first transition state for In–N bond cleavage in In(OH)$_2$(H$_2$O)-NHIn(OH)$_2$(H$_2$O) (InN cluster model) by HCl in water, 3 further explicit waters, etchant at 1 mol/L, its parts already together, a path on which the metal first binds the new group; at this point: In-Cl forms
functional: B3LYP-D4/C-PCM
distance between the central In and the leaving N: 2.166 Å
imaginary-mode frequency ν$_i$ (magnitude): 62 cm⁻¹
In···Cl distance for the bond being formed: 3.187 Å
forming bond–leaving group bond angle: 74 degrees

the second transition state in the aqueous cleavage of the In-N bond of InCl2(H2O)-NHIn(OH)2(H2O) (a cluster model of InN) by H3PO4, 3 further explicit waters, etchant at 1 mol/L, a path on which the metal first binds the new group; at this point: In-O forms
functional: B3LYP-D4/C-PCM
distance between the central In and the leaving N: 2.205 Å
imaginary-mode frequency ν$_i$ (magnitude): 58 cm⁻¹
In···O distance for the bond being formed: 2.892 Å
forming bond–leaving group bond angle: 91 degrees

TS for cleavage of the In-N bond of the InN cluster model InCl$_2$(H$_2$O)-NHIn(OH)$_2$(H$_2$O) by acid hydrolysis with aqueous H$_3$O⁺, 3 further explicit waters, etchant at 1 mol/L, hydrolysis; at this point: In-N breaks and H transfer
functional: B3LYP-D4/C-PCM
distance between the central In and the leaving N: 2.880 Å
imaginary-mode frequency ν$_i$ (magnitude): 179 cm⁻¹